Computed values

According to rev-vdW-DF2 on r2SCAN+rVV10 geometries, Zr adatom on a free-standing 1T-PtSe2 monolayer with a nearest-neighbour Se divacancy across the layer, one vacancy in the top and one in the bottom face (remark: not checked against measurements; may not be converged; assumes that the spin changes freely; leaving the opening costs more) has a barrier to pass through the sheet from where it lands of 0.78 eV.

According to RPBE on r2SCAN+rVV10 geometries, one V atom on free-standing monolayer 1H-MoS2 with three empty S columns about one ring (remark: not checked against measurements; leaving the opening costs more) has a barrier to pass through the sheet from where it lands of 1.77 eV.

According to HSE06+rVV10 on r2SCAN+rVV10 geometries, isolated Ca atom on defective free-standing ML 1T-HfSe2 (one V_Se, upper Se sublayer) (remark: not checked against measurements; may not be converged) has a barrier to pass through the sheet from where it lands (from above) of 3.29 eV and a barrier to pass through the sheet from where it lands (from below) of 2.80 eV.